DFT results

Compound & Case & Functional & Remark & per-cell infrared absorption intensity summed over x and y in the surface plane [km/mol] \\
\hline
hydroxylated α-cristobalite SiO$_2$(101) (single silanols, 4.9 OH/nm²) & band of the rock of CH3 bonded to In (the lower in wavenumber of 2 such; 2 modes per cell) at the reacting site after the step Hf-O-H* + InMe3 → Hf-O-InMe2* + CH4 (earlier: HfCl4 binds at O-H and loses Cl as HCl, then H2O replaces the grafted group's Cl with OH, releasing HCl (three times)), simulation cell of 1.6 nm² & DFT-PBEsol & not checked against measurements; noisy force constants; the product may have lower forms; less sure, as it couples to atoms that were held; rough, from few k-points & 120 \\